compound & space group & functional & result \\
\hline
ZrCu & P21/m & r2SCAN & mean Bader charge (Zr) 1.25 e; mean Bader charge (Cu) -1.25 e \\
Sc6Hf2Zr & P-6m2 & r2SCAN & mean Bader charge (Sc) 0.67 e; mean Bader charge (Hf) -1.33 e; mean Bader charge (Zr) -1.23 e \\
tetragonal Pd$_7$GaAs$_2$Te$_2$ & I4/mmm & r2SCAN & mean Bader charge (Pd) -0.17 e; mean Bader charge (Ga) 0.66 e; mean Bader charge (As) 0.16 e; mean Bader charge (Te) 0.12 e \\
YAg & Pm-3m & r2SCAN & mean Bader charge (Y) 1.59 e; mean Bader charge (Ag) -1.59 e \\
trigonal Ba$_3$NiRuIrO$_9$ & P$\bar{3}$m1 & r²SCAN+U & mean Bader charge (Ba) 1.62 e; mean Bader charge (Ni) 1.42 e; mean Bader charge (Ru) 1.99 e; mean Bader charge (Ir) 1.91 e; mean Bader charge (O) -1.13 e \\
Ta3Rh & Pm-3n & r2SCAN & mean Bader charge (Ta) 0.61 e; mean Bader charge (Rh) -1.83 e \\
Ti5TaC4 & C2/m & r2SCAN & mean Bader charge (Ti) 1.27 e; mean Bader charge (Ta) 1.95 e; mean Bader charge (C) -2.08 e \\
Ni2Rh3O8 & C2/m & r²SCAN+U & mean Bader charge (Ni) 1.37 e; mean Bader charge (Rh) 1.58 e; mean Bader charge (O) -0.94 e \\
monoclinic C$_{12}$H$_8$Br$_2$O$_4$S$_2$ & C2/c & r²SCAN+rVV10 & mean Bader charge (C) 0.28 e; mean Bader charge (H) 0.07 e; mean Bader charge (O) -1.14 e; mean Bader charge (S) 0.32 e; mean Bader charge (Br) -0.01 e \\
rhombohedral LaRh$_4$O$_8$ & R$\bar{3}$m & r2SCAN & mean Bader charge (La) 2.20 e; mean Bader charge (Rh) 1.39 e; mean Bader charge (O) -0.97 e \\
LiPuCl5 & C2/c & r²SCAN+U & mean Bader charge (Li) 0.91 e; mean Bader charge (Pu) 2.31 e; mean Bader charge (Cl) -0.64 e \\
trigonal Hg$_3$TeS$_2$F$_6$ & P$\bar{3}$m1 & r²SCAN+rVV10 & mean Bader charge (Hg) 0.78 e; mean Bader charge (Te) 2.78 e; mean Bader charge (S) -0.31 e; mean Bader charge (F) -0.75 e \\